| Compound | System | Theory | Remark | Result |
|---|---|---|---|---|
| single I-for-Ni substitution 3.8 Å under the terminating Si plane of NiSi$_{2}$(111) | I relaxes off the site | RPBE on rescaled rev-vdW-DF2 geometries | the same calculation in rev-vdW-DF2 missed its lab check on pure metals; a host atom moved far off its site; metastable, as a structure with a displaced host atom lies lower | substitutional defect formation energy E$_{f}$ (I source: gaseous HI − ½ H$_{2}$, Ni sink: ferromagnetic solid Ni) 6.57 eV |
| P in place of one Si atom 1.5 Å below the Si-terminated CoSi2(111) surface | - | r2SCAN+rVV10 on rescaled rev-vdW-DF2 geometries | the same calculation in rev-vdW-DF2 missed its lab check on pure metals; the thin clean slab is slightly more stable with its upper planes slid | formation energy of substitutional P at the Si site relative to PH$_{3}$(g) − 3/2 H$_{2}$(g) and Si(s) -0.15 eV; E$_{seg}$ (vs. equivalent site 6.1 Å deep, negative when this site is preferred) -0.01 eV |
| Ti in place of one Si atom 3.0 Å below the Co/Si-terminated CoSi(100) surface | - | BEEF-vdW on rescaled rev-vdW-DF2 geometries | the same calculation in rev-vdW-DF2 missed its lab check on pure metals; the clean slab may be magnetic | substitution energy of Ti for Si relative to bulk Ti and bulk Si 0.17 eV |
| amorphous Ni$_{60}$Nb$_{40}$ with one Ni atom replaced by Ir | mean over sites | PBEsol on r2SCAN geometries | not checked against measurements; a learned potential made the glass; only 2 sites gave a value | formation energy of the substitutional atom, bulk Ir and Ni references -0.30 eV |
| O in place of one Ir atom 4.6 Å below the stepped Ir(211) surface | O relaxes off the site | rev-vdW-DF2 | this method missed its lab check on pure metals | substitution energy ΔE$_{sub}$ (O reservoir: H$_{2}$O gas minus H$_{2}$, Ir reservoir: solid Ir) 4.15 eV |
| Br in place of one Mo atom 3.0 Å below the Mo(100) surface | - | rev-vdW-DF2 | this method missed its lab check on pure metals | substitution energy of Br for Mo (Br referenced to gas-phase HBr minus ½ H$_{2}$, Mo to solid Mo) 3.12 eV; E$_{seg}$ (vs. equivalent site 4.6 Å deep, negative when this site is preferred) -0.74 eV |
| Mg_Mo defect 5.0 Å beneath the Si-terminated surface of tetragonal MoSi$_{2}$(112) | - | rev-vdW-DF2 | this method missed its lab check on pure metals | substitution energy of Mg for Mo relative to bulk Mg and bulk Mo 2.83 eV |
| substitutional F atom in the top layer of Cu(100) | F relaxes off the site | RPBE on rescaled rev-vdW-DF2 geometries | the same calculation in rev-vdW-DF2 missed its lab check on pure metals | substitution energy of F for Cu (F referenced to gas-phase HF minus ½ H$_{2}$, Cu to solid Cu) 0.11 eV; E$_{seg}$ (vs. equivalent site 5.4 Å deep, negative when this site is preferred) -1.99 eV |
| one S atom filling a single Cu vacancy 1.0 Å beneath the Al-terminated (001) facet of CuAl$_{2}$ (θ) | S relaxes off the site | rev-vdW-DF2 | this method missed its lab check on pure metals | substitution energy ΔE$_{sub}$ (S reservoir: H$_{2}$S gas minus H$_{2}$, Cu reservoir: solid Cu) -1.11 eV |
| Ga in place of one Si atom 2.7 Å below the Si-terminated IrSi(011) surface | axes b < a < c | rev-vdW-DF2 | this method missed its lab check on pure metals | formation energy of substitutional Ga at the Si site relative to GaH$_{3}$(g) − 3/2 H$_{2}$(g) and Si(s) -0.69 eV; E$_{seg}$ (vs. equivalent site 4.5 Å deep, negative when this site is preferred) -0.08 eV |
| Mg replacing one Rh atom at a depth of 0.8 Å in Si-terminated RhSi(011) (MnP structure) | axes b < a < c, Mg relaxes off the site | BEEF-vdW on rescaled rev-vdW-DF2 geometries | the same calculation in rev-vdW-DF2 missed its lab check on pure metals | substitution energy of Mg for Rh relative to bulk Mg and bulk Rh 1.34 eV; E$_{seg}$ (vs. equivalent site 3.3 Å deep, negative when this site is preferred) -0.41 eV |
| Br in place of one Si atom in the top plane of the Si-terminated PtSi(011) surface | axes b < a < c, Br relaxes off the site | rev-vdW-DF2 | this method missed its lab check on pure metals; metastable, as the impurity lies lower away from the site | substitution energy of Br for Si (Br referenced to gas-phase HBr minus ½ H$_{2}$, Si to solid Si) -0.45 eV; E$_{seg}$ (vs. equivalent site 5.1 Å deep, negative when this site is preferred) -3.59 eV |
| Pt-doped stepped Rh(211) (one dopant atom on the Rh site 0.7 Å below the surface) | - | RPBE on rescaled rev-vdW-DF2 geometries | the same calculation in rev-vdW-DF2 missed its lab check on pure metals | substitution energy of Pt for Rh relative to bulk Pt and bulk Rh -0.36 eV; E$_{seg}$ (vs. equivalent site 4.5 Å deep, negative when this site is preferred) -0.29 eV |
| single Ge-for-Ti substitution 4.0 Å under the terminating Al plane of Al$_{3}$Ti(110) | Ge relaxes off the site | r2SCAN+rVV10 on rescaled rev-vdW-DF2 geometries | the same calculation in rev-vdW-DF2 missed its lab check on pure metals | substitution energy of Ge for Ti relative to bulk Ge and bulk Ti 2.32 eV |
| Ni/Si-terminated NiSi(111) with one Ni atom 0.3 Å below the surface replaced by Mo | axes b < a < c, Mo relaxes off the site | RPBE on rescaled rev-vdW-DF2 geometries | the same calculation in rev-vdW-DF2 missed its lab check on pure metals | substitution energy of Mo for Ni relative to solid Mo and ferromagnetic bulk Ni 1.18 eV; E$_{seg}$ (vs. equivalent site 4.0 Å deep, negative when this site is preferred) -0.12 eV |
| Al/Ir-terminated (110) face of IrAl with one sulfur atom substituted at a top-layer aluminum site | S relaxes off the site | rev-vdW-DF2 | this method missed its lab check on pure metals | substitution energy ΔE$_{sub}$ (S reservoir: H$_{2}$S gas minus H$_{2}$, Al reservoir: solid Al) 1.26 eV; E$_{seg}$ (vs. equivalent site 4.4 Å deep, negative when this site is preferred) -2.81 eV |
| Ni in place of one Ru atom 3.0 Å below the Ru(10-10) surface | - | rev-vdW-DF2 | this method missed its lab check on pure metals | energy of substituting an atom from ferromagnetic solid nickel for ruthenium, with the removed atom going to solid ruthenium 0.45 eV; E$_{seg}$ (vs. equivalent site 4.6 Å deep, negative when this site is preferred) 0.13 eV |
| N in place of one Ti atom 0.8 Å below the Si/Ti-terminated TiSi(210) surface | axes b < c < a, N relaxes off the site | RPBE on rescaled rev-vdW-DF2 geometries | the same calculation in rev-vdW-DF2 missed its lab check on pure metals | formation energy of substitutional N at the Ti site relative to NH$_{3}$(g) − 3/2 H$_{2}$(g) and Ti(s) 3.59 eV; E$_{seg}$ (vs. equivalent site 5.1 Å deep, negative when this site is preferred) -0.64 eV |
| single ruthenium solute atom on a substitutional site 4.6 Å below the (110) surface of niobium | - | r2SCAN+rVV10 on rescaled rev-vdW-DF2 geometries | the same calculation in rev-vdW-DF2 missed its lab check on pure metals | substitution energy of Ru for Nb relative to bulk Ru and bulk Nb -1.21 eV |
| Hf substituting for one Co atom at a depth of 0.2 Å in Al/Co-terminated CoAl(110) | - | rev-vdW-DF2 | this method missed its lab check on pure metals | substitution energy of Hf for Co relative to solid Hf and ferromagnetic bulk Co 0.81 eV; E$_{seg}$ (vs. equivalent site 4.1 Å deep, negative when this site is preferred) -1.80 eV |
| F in place of one Si atom 5.4 Å below the Si-terminated C49-TiSi2(021) surface | axes a < c < b | BEEF-vdW on rescaled rev-vdW-DF2 geometries | the same calculation in rev-vdW-DF2 missed its lab check on pure metals; the real surface would probably be partly covered by its own adatoms | substitution energy of F for Si (F referenced to gas-phase HF minus ½ H$_{2}$, Si to solid Si) 1.80 eV |
| single N-for-Ni substitution 4.3 Å under the terminating Al plane of NiAl(100) | N relaxes off the site | BEEF-vdW on rescaled rev-vdW-DF2 geometries | the same calculation in rev-vdW-DF2 missed its lab check on pure metals; the clean slab may be magnetic | substitution energy of N for Ni (N referenced to gas-phase NH$_{3}$ minus 3/2 H$_{2}$, Ni to ferromagnetic bulk Ni) 2.44 eV |
| Al-terminated Al$_{3}$Ta(110) surface with one Al atom at 5.3 Å depth replaced by Ge | - | RPBE on rescaled rev-vdW-DF2 geometries | the same calculation in rev-vdW-DF2 missed its lab check on pure metals | substitution energy of Ge for Al relative to bulk Ge and bulk Al 0.59 eV |
| substitutional Zn at a lattice site 4.0 Å below the ferromagnetic Ni(111) surface | - | r2SCAN+rVV10 on rescaled rev-vdW-DF2 geometries | the same calculation in rev-vdW-DF2 missed its lab check on pure metals | substitution energy of Zn for Ni relative to solid Zn and ferromagnetic bulk Ni -0.35 eV |